Q: What does DFT-r2SCAN give for Mg2Ir2Zn3 (C2/m)?
A: The L* (CIELAB colour) is 82, the CIE 1976 a* coordinate is 2, the colour coordinate b* is 5 and the CIELAB chroma C* is 6.

Task: estimate the DFT-r2SCAN result for YAuPb (F-43m).
Answer: L* (CIELAB colour) 80, CIE 1976 a* coordinate -1, colour coordinate b* 4 and CIELAB chroma C* 4

Q: What does DFT-r2SCAN give for Pd6Au5Sn (Immm)?
A: The L* (CIELAB colour) is 82, the CIE 1976 a* coordinate is 0.00, the colour coordinate b* is 6 and the CIELAB chroma C* is 6.

Q: What does DFT-r2SCAN give for RhCuZn6 (Pmm2)?
A: The L* (CIELAB colour) is 81, the CIE 1976 a* coordinate is 3, the colour coordinate b* is 7 and the CIELAB chroma C* is 8.

Q: What does DFT-r2SCAN give for Mn2FeNi (P4mm)?
A: The L* (CIELAB colour) is 81, the CIE 1976 a* coordinate is 3, the colour coordinate b* is 6 and the CIELAB chroma C* is 6.

Q: What does DFT-r2SCAN give for Ti2FeRh (P4/mmm)?
A: The L* (CIELAB colour) is 76, the CIE 1976 a* coordinate is 2, the colour coordinate b* is 2 and the CIELAB chroma C* is 3.

Task: estimate the DFT-r2SCAN result for Ti2PtCu3 (Fddd).
Answer: L* (CIELAB colour) 77, CIE 1976 a* coordinate 0.00, colour coordinate b* 3 and CIELAB chroma C* 4

Q: What does DFT-r2SCAN give for ThZn4Ga3 (P4/mmm)?
A: The L* (CIELAB colour) is 80, the CIE 1976 a* coordinate is -1, the colour coordinate b* is -5 and the CIELAB chroma C* is 5.

Task: estimate the DFT-r2SCAN result for La2PdGa2 (C2/m).
Answer: L* (CIELAB colour) 81, CIE 1976 a* coordinate -2, colour coordinate b* 1 and CIELAB chroma C* 3

Q: What does DFT-r2SCAN give for Zr2Co3Cu (P63/mmc)?
A: The L* (CIELAB colour) is 83, the CIE 1976 a* coordinate is 0.00, the colour coordinate b* is 3 and the CIELAB chroma C* is 3.

Task: estimate the DFT-r2SCAN result for Mn6FeSnN2 (P4/mmm).
Answer: L* (CIELAB colour) 74, CIE 1976 a* coordinate 2, colour coordinate b* 2 and CIELAB chroma C* 3

Q: What does DFT-r2SCAN give for Ca2AgAu4Ga3 (P-4m2)?
A: The L* (CIELAB colour) is 88, the CIE 1976 a* coordinate is -1, the colour coordinate b* is 7 and the CIELAB chroma C* is 7.

Task: estimate the DFT-r2SCAN result for ZrCo3B (Pm-3m).
Answer: L* (CIELAB colour) 78, CIE 1976 a* coordinate -3, colour coordinate b* 0.00 and CIELAB chroma C* 3

Task: estimate the DFT-r2SCAN result for CaAgAu2 (P4/mmm).
Answer: L* (CIELAB colour) 85, CIE 1976 a* coordinate -3, colour coordinate b* 14 and CIELAB chroma C* 15

Q: What does DFT-r2SCAN give for Sc4Ir3Pd (P4/mmm)?
A: The L* (CIELAB colour) is 77, the CIE 1976 a* coordinate is 5, the colour coordinate b* is 19 and the CIELAB chroma C* is 20.

Q: What does DFT-r2SCAN give for Mg5Pt3 (C2/m)?
A: The L* (CIELAB colour) is 80, the CIE 1976 a* coordinate is 5, the colour coordinate b* is 3 and the CIELAB chroma C* is 6.

Task: estimate the DFT-r2SCAN result for RbAg2(CO3)2 (P-1).
Answer: L* (CIELAB colour) 28, CIE 1976 a* coordinate 4, colour coordinate b* 0.00 and CIELAB chroma C* 4

Task: estimate the DFT-r2SCAN result for LaScAl2 (P4/mmm).
Answer: L* (CIELAB colour) 81, CIE 1976 a* coordinate 4, colour coordinate b* -1 and CIELAB chroma C* 4

Q: What does DFT-r2SCAN give for Ni2CuSb (I4/mmm)?
A: The L* (CIELAB colour) is 69, the CIE 1976 a* coordinate is -11, the colour coordinate b* is -10 and the CIELAB chroma C* is 14.

Task: estimate the DFT-r2SCAN result for NiZr2Se4 (Cm).
Answer: L* (CIELAB colour) 66, CIE 1976 a* coordinate 1, colour coordinate b* 1 and CIELAB chroma C* 1

Q: What does DFT-r2SCAN give for Zr6TiAs2 (P-62m)?
A: The L* (CIELAB colour) is 81, the CIE 1976 a* coordinate is -2, the colour coordinate b* is 12 and the CIELAB chroma C* is 12.

Q: What does DFT-r2SCAN give for PdPtZn (Cm)?
A: The L* (CIELAB colour) is 83, the CIE 1976 a* coordinate is -1, the colour coordinate b* is 4 and the CIELAB chroma C* is 4.

Task: estimate the DFT-r2SCAN result for Hf2Co2PdAl5 (P4/mbm).
Answer: L* (CIELAB colour) 79, CIE 1976 a* coordinate 1, colour coordinate b* 8 and CIELAB chroma C* 8

Q: What does DFT-r2SCAN give for Y2RuRh (P4/mmm)?
A: The L* (CIELAB colour) is 73, the CIE 1976 a* coordinate is 2, the colour coordinate b* is 8 and the CIELAB chroma C* is 9.

Task: estimate the DFT-r2SCAN result for YNi2B2 (C2/c).
Answer: L* (CIELAB colour) 76, CIE 1976 a* coordinate -2, colour coordinate b* 6 and CIELAB chroma C* 6

Q: What does DFT-r2SCAN give for TiNb6Mo2 (C2/m)?
A: The L* (CIELAB colour) is 81, the CIE 1976 a* coordinate is 1, the colour coordinate b* is 1 and the CIELAB chroma C* is 1.

Q: What does DFT-r2SCAN give for Mg2AgZn (P4/mmm)?
A: The L* (CIELAB colour) is 94, the CIE 1976 a* coordinate is 1, the colour coordinate b* is 1 and the CIELAB chroma C* is 2.

Q: What does DFT-r2SCAN give for Ti6Ge5 (Ibam)?
A: The L* (CIELAB colour) is 76, the CIE 1976 a* coordinate is 0.00, the colour coordinate b* is 4 and the CIELAB chroma C* is 4.

Q: What does DFT-r2SCAN give for LiPt2Al (I4/mmm)?
A: The L* (CIELAB colour) is 84, the CIE 1976 a* coordinate is 0.00, the colour coordinate b* is 6 and the CIELAB chroma C* is 6.

Q: What does DFT-r2SCAN give for GdB2 (P6/mmm)?
A: The L* (CIELAB colour) is 67, the CIE 1976 a* coordinate is 1, the colour coordinate b* is 0.00 and the CIELAB chroma C* is 1.

Q: What does DFT-r2SCAN give for AgGa5 (P4/mmm)?
A: The L* (CIELAB colour) is 96, the CIE 1976 a* coordinate is 0.00, the colour coordinate b* is -1 and the CIELAB chroma C* is 1.

Q: What does DFT-r2SCAN give for EuAuGe (Imm2)?
A: The L* (CIELAB colour) is 75, the CIE 1976 a* coordinate is -2, the colour coordinate b* is -1 and the CIELAB chroma C* is 2.